[TM] TiPb2O6 in P-31m: formation energy = -1.55 eV/atom
[r2SCAN] Mo2IrNi in Cmmm: formation energy = -0.11 eV/atom
[vdW-DF-cx] LaPtNiAl in R3m: formation energy = -0.79 eV/atom
[TM] YCr2SiP in I4mm (remark: not the ground state): formation energy = -0.70 eV/atom
[PBEsol] LiCaZrAu in F-43m: formation energy = -0.15 eV/atom
[PBEsol+D3] ZnGa2O4 in Cmcm (remark: doubtful: it includes the strain energy of another functional's geometry): formation energy = -1.86 eV/atom
[HSE06] Zr2ZnC in R-3m (remark: doubtful: it includes the strain energy of another functional's geometry): formation energy = -0.67 eV/atom
[rVV10] K2Bi2O2SSe in P4mm: formation energy = -0.92 eV/atom
[HSE06] Na2PbSe2 in P-3m1: formation energy = -0.92 eV/atom
[rev-vdW-DF2] Al2NP in R3m: formation energy = -0.77 eV/atom
[PBEsol] CdZn3STe3 in Amm2: formation energy = -0.46 eV/atom
[SevenNet-l3i5+D3(BJ) (machine-learned potential)] Sn2S3Se in P-1: formation energy = -0.49 eV/atom